* In2PbF4 (space group I4/mmm), 2D form, 1 layer: rVV10 formation energy per atom -2.1 eV/atom
* TaNb6C2N5 (space group P-6m2): GGA-PBEsol formation energy per atom -1.0 eV/atom
* V7Pt (space group I4/mmm): MACE-MPA-0 (machine-learned potential) formation energy per atom -0.2 eV/atom
* FeCo4Pt (space group P6/mmm): r²SCAN formation energy per atom -0.1 eV/atom
* RhNi3 (space group Pm-3m): vdW-DF-cx (remark: doubtful: it includes the strain energy of another functional's geometry) formation energy per atom 0.0 eV/atom
* IrCo2Al (space group P4/mmm): HSE (remark: doubtful: it includes the strain energy of another functional's geometry) formation energy per atom 0.2 eV/atom
* BaGe7P12 (space group R-3): GGA-PBEsol formation energy per atom -0.2 eV/atom
* PdAl4Si (space group I41/amd): PET-MAD-S 1.6 (machine-learned potential) formation energy per atom -0.3 eV/atom
* WCl3Br (space group Immm): r²SCAN (remark: doubtful: it includes the strain energy of another functional's geometry) formation energy per atom -1.0 eV/atom
* magnesium metavanadate (space group C2/m): rSCAN formation energy per atom -2.7 eV/atom; vs experimental value: formation enthalpy -526.19 kcal/mol, or -2.5353 eV/atom (298 K)
* bismuth(III) phosphate (space group Cmcm): TM (remark: doubtful: it includes the strain energy of another functional's geometry) formation energy per atom -2.0 eV/atom; vs experimental value: BiPO4 (monoclinic, P21/c): formation enthalpy -1173 kJ/mol, or -2.026 eV/atom
* TbCo2B2 (space group I4/mmm): r²SCAN (remark: not the ground state) formation energy per atom -0.5 eV/atom
* Fe6Co2PdPtNi6 (space group Fmm2): r²SCAN formation energy per atom -0.1 eV/atom
* zirconium titanate (space group Cm): GGA-PBEsol formation energy per atom -3.3 eV/atom; vs experimental value: ZrTiO4 (Pbcn): formation enthalpy -2024.1 kJ/mol (298 K)
* α-ZrSi (space group Pnma): HSE (remark: doubtful: it includes the strain energy of another functional's geometry) formation energy per atom -1.0 eV/atom; vs experimental value: formation enthalpy -37 kcal/mol (FeB type, 298 K)
* Zr6GeBi2 (space group P-62m): GGA-PBEsol formation energy per atom -0.6 eV/atom